First-principles data

Formula & Case & Functional & Remark & Result \\
\hline
V_GaH_3 near the interface of amorphous Al₂O₃ on amorphous InGaZnO₄ & distance from interface 1 into the amorphous InGaZnO₄: 2.2 Å & TASK & one site in one model; one charge is only metastable; the glass itself may hold the carrier; includes a wider rearrangement of the stack; the same calculation in HSE06 missed its lab check & (+3/+2) charge transition level above the VBM of amorphous InGaZnO₄ -0.42 eV \\
C on O's site with added F near the interface of amorphous SiO₂ on amorphous InGaZnO₄ (model 2) & distance from interface 1 into the amorphous InGaZnO₄: 1.9 Å & TASK & one site in one model; a metastable level in HSE06; includes a wider rearrangement of the stack; its depth differs with its charge; the same calculation in HSE06 missed its lab check & (+2/+1) charge transition level above the VBM of amorphous InGaZnO₄ 1.23 eV \\
O_i near the a-HfO₂/a-InGaZnO₄ interface & interface 2, depth 5.5 Å into a-HfO₂, CN(Hf) = 2 and CN(O) = 1 for charge +2, CN(Hf) = 3 for charge -2 & DFT-HSE06 & one site in one model; the defect moves or rebonds away from this site; this method missed its lab check & (+2/0) charge transition level above the VBM of amorphous InGaZnO₄ 1.34 eV; EC − Et (+2/0, a-InGaZnO₄) 1.28 eV; (+2/0) charge transition level above the VBM of amorphous HfO₂ 0.96 eV; EC − Et (+2/0, a-HfO₂) 4.60 eV \\